crystal & symmetry & system & functional & remark & result \\
\hline
VSi$_{2}$ & P6$_{2}$22 & migration of the carbon interstitial, transport along [001], the axis of lowest mobility & PBEsol + harmonic transition-state theory on rescaled r2SCAN geometries and vibrations & not checked against measurements; reaching this path from the most stable site may cost more & base-10 logarithm of the diffusivity D (m²/s) at 100 °C -23.6; base-10 logarithm of the diffusivity D (m²/s) at 400 °C -15.6; base-10 logarithm of the diffusivity D (m²/s) at 800 °C -11.9; effective activation energy of diffusivity, −k$_{B}$ d(ln D)/d(1/T), at 400 °C 1.34 eV; base-10 logarithm of the Arrhenius prefactor for diffusion in m²/s at 400 °C -5.6 \\
RuSi & Pm-3m & Ar migration by the interstitial mechanism, at rest Ar takes a site of Si and pushes that atom out & RPBE + harmonic transition-state theory on rescaled r2SCAN geometries and vibrations & not checked against measurements; the small cell strains the interstitial, raising its energy; the small cell strains the saddle, raising its energy; most of the impurity would be trapped at vacancies, so a measured diffusivity would be lower & base-10 logarithm of the diffusivity D (m²/s) at 100 °C -28.0; base-10 logarithm of the diffusivity D (m²/s) at 400 °C -19.0; base-10 logarithm of the diffusivity D (m²/s) at 800 °C -14.8; effective activation energy of diffusivity, −k$_{B}$ d(ln D)/d(1/T), at 400 °C 1.50 eV; base-10 logarithm of the Arrhenius prefactor for diffusion in m²/s at 400 °C -7.8 \\
MoP & P$\bar{6}$m2 & migration of the chlorine interstitial, kick-out path with Cl replacing lattice P, fastest axis [001] & RPBE + harmonic transition-state theory on rescaled r2SCAN geometries and vibrations & not checked against measurements; the small cell strains the saddle, raising its energy; one saddle of the network is mostly a move of host atoms, with an assumed prefactor; most of the impurity would be trapped at vacancies, so a measured diffusivity would be lower; reaching this path from the most stable site may cost more & base-10 logarithm of the diffusivity D (m²/s) at 100 °C -38.6; base-10 logarithm of the diffusivity D (m²/s) at 400 °C -23.8; base-10 logarithm of the diffusivity D (m²/s) at 800 °C -16.9; effective activation energy of diffusivity, −k$_{B}$ d(ln D)/d(1/T), at 400 °C 2.46 eV; base-10 logarithm of the Arrhenius prefactor for diffusion in m²/s at 400 °C -5.4 \\
TiAl & P4/mmm & migration of the chlorine interstitial, along the slowest direction, in the (001) plane & r2SCAN + harmonic transition-state theory & not checked against measurements; run without spin, though r2SCAN would give the crystal moments; most of the impurity would be trapped at vacancies, so a measured diffusivity would be lower & base-10 logarithm of the diffusivity D (m²/s) at 100 °C -29.0; base-10 logarithm of the diffusivity D (m²/s) at 400 °C -18.7; base-10 logarithm of the diffusivity D (m²/s) at 800 °C -13.9; effective activation energy of diffusivity, −k$_{B}$ d(ln D)/d(1/T), at 400 °C 1.71 eV; base-10 logarithm of the Arrhenius prefactor for diffusion in m²/s at 400 °C -5.9 \\
W$_{2}$C & P$\bar{3}$1m & migration of the oxygen interstitial, fast-diffusion direction, parallel to the (001) plane & r2SCAN + harmonic transition-state theory & not checked against measurements; most of the impurity would be trapped at vacancies, so a measured diffusivity would be lower & base-10 logarithm of the diffusivity D (m²/s) at 100 °C -20.8; base-10 logarithm of the diffusivity D (m²/s) at 400 °C -14.6; base-10 logarithm of the diffusivity D (m²/s) at 800 °C -11.6; effective activation energy of diffusivity, −k$_{B}$ d(ln D)/d(1/T), at 400 °C 1.05 eV; base-10 logarithm of the Arrhenius prefactor for diffusion in m²/s at 400 °C -6.7 \\
TiSi & Pnma & Ar migration by the interstitial mechanism, in the slowest direction, along [001] & r2SCAN+rVV10 + harmonic transition-state theory on rescaled r2SCAN geometries and vibrations & not checked against measurements; the small cell strains the interstitial, raising its energy; the small cell strains the saddle, raising its energy; the barrier for three-dimensional diffusion is at rougher settings; one hop wasn't confirmed by a DFT saddle, so a barrier may be higher; most of the impurity would be trapped at vacancies, so a measured diffusivity would be lower & base-10 logarithm of the diffusivity D (m²/s) at 100 °C -34.5; base-10 logarithm of the diffusivity D (m²/s) at 400 °C -22.1; base-10 logarithm of the diffusivity D (m²/s) at 800 °C -16.3; effective activation energy of diffusivity, −k$_{B}$ d(ln D)/d(1/T), at 400 °C 2.06 eV; base-10 logarithm of the Arrhenius prefactor for diffusion in m²/s at 400 °C -6.6 \\
added carbon atom in amorphous Ta$_{36}$Si$_{14}$N$_{50}$ & - & average over simulation cells, without tunneling correction & RPBE + harmonic transition-state theory on rescaled r2SCAN geometries and vibrations & not checked against measurements; a cell of the glass isn't fully settled; the settled glass's own saddles weren't calculated, which makes the barrier unsure; a most stable site has a host atom moved to another place, and a lower one may have been missed; mostly host atoms move at a saddle, so the prefactor is poor; for H in metallic glasses such barriers are mostly above the measured ones; a learned potential made the glass; may be off by several orders of magnitude & decimal logarithm of diffusivity D in m²·s⁻¹ at T = 25 °C -56.2; decimal logarithm of diffusivity D in m²·s⁻¹ at T = 100 °C -46.2; decimal logarithm of diffusivity D in m²·s⁻¹ at T = 400 °C -28.7 \\
Ni$_{3}$Al & Pm$\bar{3}$m & migration of the nitrogen interstitial & RPBE + harmonic transition-state theory on rescaled r2SCAN geometries and vibrations & not checked against measurements; run without spin, though r2SCAN would give the crystal moments & base-10 logarithm of the diffusivity D (m²/s) at 100 °C -33.1; base-10 logarithm of the diffusivity D (m²/s) at 400 °C -20.6; base-10 logarithm of the diffusivity D (m²/s) at 800 °C -14.8; effective activation energy of diffusivity, −k$_{B}$ d(ln D)/d(1/T), at 400 °C 2.07 eV; base-10 logarithm of the Arrhenius prefactor for diffusion in m²/s at 400 °C -5.1 \\
an extra O atom in amorphous TiB2 & - & mean over cells, no tunneling & r2SCAN + harmonic transition-state theory & not checked against measurements; the glass itself settled at a site, which makes this unsure; the glass itself settled at a saddle, which makes this unsure; a most stable site has a host atom moved to another place, and a lower one may have been missed; an unconverged hop may be higher; a lower path may have been missed; for H in metallic glasses such barriers are mostly above the measured ones; a learned potential made the glass; may be off by several orders of magnitude & decimal logarithm of diffusivity D in m²·s⁻¹ at T = 25 °C -68.5; decimal logarithm of diffusivity D in m²·s⁻¹ at T = 100 °C -56.0; decimal logarithm of diffusivity D in m²·s⁻¹ at T = 400 °C -34.0 \\
Ru2Al3 & I4/mmm & C migration by the interstitial mechanism, in the slowest direction, within the (001) plane & r2SCAN + harmonic transition-state theory & not checked against measurements & base-10 logarithm of the diffusivity D (m²/s) at 100 °C -32.2; base-10 logarithm of the diffusivity D (m²/s) at 400 °C -20.6; base-10 logarithm of the diffusivity D (m²/s) at 800 °C -15.1; effective activation energy of diffusivity, −k$_{B}$ d(ln D)/d(1/T), at 400 °C 1.94 eV; base-10 logarithm of the Arrhenius prefactor for diffusion in m²/s at 400 °C -6.0 \\
added fluorine atom in amorphous Ru$_{70}$Ta$_{30}$ & - & average over simulation cells, without tunneling correction & r2SCAN + harmonic transition-state theory & not checked against measurements; the glass itself settled at a site, which makes this unsure; a most stable site has a host atom moved to another place, and a lower one may have been missed; an unconverged hop may be higher; for H in metallic glasses such barriers are mostly above the measured ones; a learned potential made the glass; may be off by several orders of magnitude & decimal logarithm of diffusivity D in m²·s⁻¹ at T = 25 °C -40.9; decimal logarithm of diffusivity D in m²·s⁻¹ at T = 100 °C -34.0; decimal logarithm of diffusivity D in m²·s⁻¹ at T = 400 °C -21.9 \\
RuO2 & P42/mnm & B migration by the interstitial mechanism, in the slowest direction, within the (001) plane & PBEsol + harmonic transition-state theory on rescaled r2SCAN geometries and vibrations & not checked against measurements; run without spin, though r2SCAN would give the crystal moments & base-10 logarithm of the diffusivity D (m²/s) at 100 °C -37.0; base-10 logarithm of the diffusivity D (m²/s) at 400 °C -23.2; base-10 logarithm of the diffusivity D (m²/s) at 800 °C -16.8; effective activation energy of diffusivity, −k$_{B}$ d(ln D)/d(1/T), at 400 °C 2.30 eV; base-10 logarithm of the Arrhenius prefactor for diffusion in m²/s at 400 °C -6.0 \\
Ti$_{3}$SiC$_{2}$ & P6$_{3}$/mmc & migration of the hydrogen interstitial, slowest axis [001], without tunneling correction & PBEsol + harmonic transition-state theory on rescaled r2SCAN geometries and vibrations & not checked against measurements & base-10 logarithm of the diffusivity D (m²/s) at 100 °C -24.3; base-10 logarithm of the diffusivity D (m²/s) at 400 °C -16.0; base-10 logarithm of the diffusivity D (m²/s) at 800 °C -12.2; effective activation energy of diffusivity, −k$_{B}$ d(ln D)/d(1/T), at 400 °C 1.36 eV; base-10 logarithm of the Arrhenius prefactor for diffusion in m²/s at 400 °C -5.7 \\